| crystal | symmetry | system | theory | remark | result | experiment |
|---|---|---|---|---|---|---|
| orthorhombic barium dichloride | - | - | HSE06@PBE | - | calculated smallest direct gap 6.459 eV | - |
| yttrium orthoniobate | P4̄m2, #115 | - | GGA-PBE | without LO-TO splitting | top optical phonon 627 cm-1 | YNbO4 (M fergusonite (monoclinic), C2/c): highest zone-centre phonon = 832 cm⁻¹ (Raman-active modes only, Raman spectroscopy) |
| InB7N8 | Cm | - | PBE+D3(BJ) | - | density 2.850 g/cm³; mean distance to the nearest neighbour 1.492 Å; lattice constant a 17.16 Å; lattice constant b 2.537 Å; lattice constant c 8.776 Å; β of the conventional cell 112.6 ° | - |
| Hf1 Mo2 N4 W1 | P2/m, #10 | - | LAK | - | density of states within about 0.2 eV of the Fermi level 0.430 states/eV per atom | - |
| osmium diselenide | Pa3̄, #205 | (001) biaxial strain, ε = -1.2% | GGA-PBEsol | - | density of states within about 0.4 eV of the Fermi level 0.080 states/eV per atom; energy relative to the unstrained cell 7.056 meV/atom; mean in-plane stress, positive in tension -5.455 GPa | - |
| Re1 W3 | P4/mmm, #123 | - | PET-OMat-S (machine-learned potential) | - | volume 15.9 Å³/atom | - |
| B2 N1 P1 | P3m1, #156 | +3% uniaxial strain parallel to [0001] | GGA-PBEsol | without LO-TO splitting | top optical phonon 892 cm-1 | - |
| diopside (calcium magnesium disilicate) | C2/c, #15 | - | LDA | - | mean distance from the Mg site to its 6 nearest neighbours 2.047 Å | - |